Q: What does PBE+D3(BJ) give for a neutral missing copper atom (v$_{\mathrm{Cu}}$) (8-fold site) in monoclinic Ag$_3$Cu$_5$O$_4$ (space group No. 10) (supercell size: 24 atoms, reference: pure elements) (remark: doubtful: it includes the strain energy of another functional's geometry)?
A: The defect formation enthalpy ΔH$_f$ is 0.99 eV.